Computed values

Ba2InSn7 in P-4m2
functional: r2SCAN
ε″ (interband, 0.5 eV): 60
ε″ (interband, 0.75 eV): 37
ε″ (interband, 1 eV): 29
ε″ (interband, 1.25 eV): 25
ε″ (interband, 1.5 eV): 20
ε″ (interband, 2 eV): 21